| formula | space group | theory | energy of formation [eV/atom] |
|---|---|---|---|
| AlZn | P-6m2 | PBEsol | 0.06 |